DFT results

the reaction Ir(CH3NC(CH2)NCH3)(CO)2* → Ir(CO)2* + CH3NC(CH2)NCH3* on Si-terminated IrSi(011) (axes b < a < c)
functional: harmonic transition-state theory on r²SCAN+rVV10//rev-vdW-DF2
remark: the same calculation in rev-vdW-DF2 missed its lab check on barriers
log10(kf/s⁻¹) at 200 °C: 7.0
log10(kf/s⁻¹) at 300 °C: 8.1
log10(kf/s⁻¹) at 400 °C: 8.8
log10 of the reverse rate coefficient in s⁻¹ per surface site at 300 °C, for unit coverages of the reacting species: 3.3

w-GaN:Sc with Sc at 33.3% of cation sites, (0001) film at -1% biaxial strain, one quasi-random Ga32Sc16N48 cell, lowest unconstrained path found for polarization reversal in 48 formula units
functional: r²SCAN+rVV10
V/N_cation at the transition state: 24.67 Å³
c/a ratio at the transition state: 1.635
theoretical band-gap energy (at the transition state): 2.63 eV

Y/V co-substituted anatase TiO2 with 1 Y and 1 V on the Ti sublattice per 8 f.u., lowest arrangement found, stress-free, space group Cm, the ideal anatase cell's axes a ≤ b
functional: GGA-PBEsol
remark: the same calculation in PBEsol on the r2SCAN+rVV10 structure missed its lab check; functionals give different space groups
electronic dielectric constant along a: 6.56
high-frequency dielectric constant along b: 6.21
optical permittivity ε∞ along c: 5.47

COOH* → CO* + OH* on Al/Co-terminated CoAl(110)
functional: rev-vdW-DF2
breaking C-O bond distance at the TS: 1.72 Å
absolute value of the transition-state imaginary frequency, frozen slab: 261 cm⁻¹
q_Bader(ads) at the TS: -1.12 e
ZPE correction to Ea,fwd: -0.08 eV

wet-etch step in which aqueous Cl⁻ breaks the Al-O bond of the Al2O3 cluster model Al(OH)2(H2O)-OAl(OH)2(H2O), 3 further explicit waters, etchant at 1 mol/L, a path on which the metal first binds the new group
functional: ωB97M-V/SMD//B3LYP-D4
remark: this method missed its lab check; the change with temperature is unreliable; the metal has fewer neighbors than in many solids, so may react far more easily than its film; the metal may hold too few waters; ωB97M-V's barriers on metals are below measured ones; forms with a further bridge, which can be much lower, were left out
overall free-energy barrier ΔG‡ (80 °C, largest climb from the reactants or any earlier minimum): 47.1 kJ/mol
lg(k/s⁻¹) per bond from Eyring theory at 80 °C and c(etchant) = 1 mol/L: 5.9

amorphous oxide with a metal composition of In:Ga:Zn = 4:1:1, O atom (bonded to 4 In; 3.70 Å from the defect) at interstitial H (charge +1; as a hydroxyl; nearest metals Zn at 2.4 Å, In at 2.5 Å, In at 2.6 Å, In at 2.7 Å and In at 2.7 Å)
functional: HSE06 on r²SCAN geometries
remark: such values missed their lab check; a learned potential made the glass
¹⁷O NMR quadrupolar coupling parameter C_Q: 2.01 MHz

wurtzite AlN co-doped with Mg (8.33% of cation sites) and Hf (8.33% of cation sites), (0001) film at -3% biaxial strain, one quasi-random Al40Mg4Hf4N48 cell
functional: HSE06 on r²SCAN+rVV10 geometries
remark: this method missed its lab check
theoretical band-gap energy (counting any defect levels): 3.95 eV

hexafluorobutadiene adsorbed on β-Si3N4(0001) with 6.0 OH and 6.0 NH per nm², coverage 0.67 per nm², intact
functional: rev-vdW-DF2//r²SCAN+rVV10
remark: not checked against measurements; the surface is metastable, as it has a lower form
adsorption energy (negative if bound): -0.40 eV

organosilica glass (SiCOH) with equimolar CH3 and Si (model composition Si22C22O33H66), one HF molecule, at one cell's bottleneck, centred 1.32 Å from the nearest atom of the undisturbed glass, closest contact H to O 1.54 Å, at the transition state
functional: r²SCAN+rVV10
remark: the glass is a bond-switching model; a lower path may be missing
net Bader charge on the molecule: -0.06 e
intramolecular bond distance: 0.965 Å
maximum displacement d_max of any glass atom: 1.12 Å
strain energy of the glass network: 0.33 eV

amorphous oxide of Ga and Zn in the atomic ratio 1:5, Zn atom (neighbours O at 1.89, 1.93 and 1.99 Å; H at 1.81 Å; nearest metal Zn at 3.01 Å; 1.76 Å from the defect) at an O vacancy holding one H (charge -1; as H on metal; the missing O was bonded to 4 Zn; nearest metals Zn at 1.8 Å, Zn at 1.8 Å, Zn at 2.2 Å, Zn at 2.7 Å and Zn at 3.3 Å)
functional: r²SCAN ΔSCF
remark: not checked against measurements; a learned potential made the glass; metals trap two of the electrons, and in HSE06 such forms are almost never as stable as charge +1; without the cell's charged background, about 0.2 eV higher per unit of positive charge
Zn 2p core-level shift (CLS) from the mean Zn binding energy in the pristine film: 0.32 eV

HF attack on the phosphosilicate glass (PSG) model cluster Si(OH)3-OPO(OH)2 in water with rupture of the Si–O bond, 3 further explicit waters, etchant at 1 mol/L, associative path
functional: PBE0-D3(BJ)/SMD//B3LYP-D4
remark: this method missed its lab check
overall free-energy barrier ΔG‡ (25 °C, largest climb from the reactants or any earlier minimum): 41.1 kJ/mol
lg(k/s⁻¹) per bond from Eyring theory at 25 °C and c(etchant) = 1 mol/L: 5.6

dissociative electron attachment to gas-phase ZrF2Cl2 yielding ZrFCl2⁻ + F
functional: CCSD(T)//ωB97X-D3(BJ)
remark: not checked against measurements; a ground state's spin is unsure
thermochemical threshold at 0 K: 5.23 eV

substrate-free 1L 2H-MoS2 containing an intralayer O interstitial
functional: rev-vdW-DF2
favoured charge state q for EF in the middle of the gap: 0.00 e

wurtzite-type GaN doped with magnesium on 8.33% of the cation sites and oxygen on 8.33% of the anion sites, stress-free, one quasi-random Ga44Mg4N44O4 cell
functional: GGA-PBEsol
remark: not checked against measurements
piezoelectrically stiffened longitudinal sound velocity along the c axis: 7.81 km s⁻¹

gaseous NiOBr, name: bromooxonickel
functional: binary-encounter-Bethe (BEB) theory on Hartree-Fock orbitals with an ωB97M-V threshold
remark: not checked against measurements; its ionization threshold is unsure; Hartree-Fock's electronic state may differ from DFT's
electron-impact TICS at 12 eV: 0.376 Å²
electron-impact TICS at 15 eV: 1.46 Å²
electron-impact TICS at 20 eV: 3.26 Å²
electron-impact TICS at 30 eV: 5.58 Å²
electron-impact TICS at 50 eV: 7.48 Å²
electron-impact TICS at 70 eV: 7.91 Å²

amorphous SrTiO3, reaction Ti-O + H2O → Ti-OH + H-O of one molecule with one Ti-O bond, at one 1.83 Å bond picked as typical, with the attacked Ti bonded to 5 O, and the leaving O to 2 Ti and 2 Sr at angles of 90°, 94° and 129° to the bond
functional: rev-vdW-DF2 on r²SCAN+rVV10 geometries
remark: not checked against measurements; a learned potential made the glass; other bonds change too; the search is unsure in glasses with a metal
energy of the molecular precursor state relative to the gas-phase molecule plus the empty glass: -0.01 eV